Simulation summary

tetragonal (P42/nmc) ZrO2 with Sc on 6.25% of the cation sites and compensating vacancies on 1.56% of the O sites, clamped to the polar phase's (001) plane at +1% biaxial strain, in its own lowest orientation, one quasi-random Zr30Sc2O63 cell; r2SCAN+rVV10; mean Z* of Sc: 3.96 e; mean Z* of Zr: 5.38 e; mean Z* of O: -2.69 e